r2SCAN meta-GGA run on KSc4O6 (space group P21/m) finished: shear modulus of elasticity = 35 GPa, Young modulus = 91 GPa
r2SCAN meta-GGA run on Na3CaPt6B2 (space group P6/mmm, #191) finished: shear modulus of elasticity = 34 GPa, Young modulus = 90 GPa
r2SCAN+rVV10 run on Sc5GeNb18S36 (space group P312) finished: shear modulus of elasticity = 63 GPa, Young modulus = 154 GPa
r2SCAN+rVV10 run on Eu4As2O (space group I4/mmm, #139) finished: shear modulus of elasticity = 36 GPa, Young modulus = 90 GPa
r2SCAN meta-GGA run on TiV5W3Ag (space group Pmma) finished: shear modulus of elasticity = 49 GPa, Young modulus = 135 GPa
r2SCAN+rVV10 run on Na5Li(C2O4)3 (space group P-1, #2) finished: shear modulus of elasticity = 20 GPa, Young modulus = 52 GPa
r2SCAN+rVV10 run on Ag2Pt3TiSe6 (space group P-3m1, #164) finished: shear modulus of elasticity = 24 GPa, Young modulus = 64 GPa
r2SCAN+rVV10 run on Ba2Ac2GeSe2S (space group Pmma) finished: shear modulus of elasticity = 30 GPa, Young modulus = 75 GPa
r2SCAN+U run on LiCrV4O12 (space group C2/c, #15) finished: shear modulus of elasticity = 53 GPa, Young modulus = 134 GPa
r2SCAN meta-GGA run on TiTcSb (space group F-43m, #216) finished: shear modulus of elasticity = 26 GPa, Young modulus = 74 GPa
r2SCAN meta-GGA run on NbCoSi2 (space group Pbam, #55) finished: shear modulus of elasticity = 130 GPa, Young modulus = 324 GPa
r2SCAN+U run on BaV15F48 (space group P-1, #2) finished: shear modulus of elasticity = 32 GPa, Young modulus = 70 GPa
r2SCAN meta-GGA run on Ba4Ta2S9 (space group P2/c, #13) finished: shear modulus of elasticity = 20 GPa, Young modulus = 52 GPa
r2SCAN meta-GGA run on La12BiMg3Al5Se27 (space group P1) finished: shear modulus of elasticity = 25 GPa, Young modulus = 64 GPa
r2SCAN meta-GGA run on Tl2MgO4 (space group P4122) finished: shear modulus of elasticity = 39 GPa, Young modulus = 107 GPa
r2SCAN+rVV10 run on CsTi3GaBi4 (space group P6/mmm, #191) finished: shear modulus of elasticity = 18 GPa, Young modulus = 45 GPa